In3Ga (Cmmm) by GGA-PBE (remark: doubtful) → mean Fermi velocity 10.67 10⁵ m/s
Co3NiSi8 (C2/m), +1% biaxial strain in the (001) plane by GGA-PBEsol → longest distance from Si to its first shell of neighbours 2.340 Å, strain normal to the (001) plane -0.993 %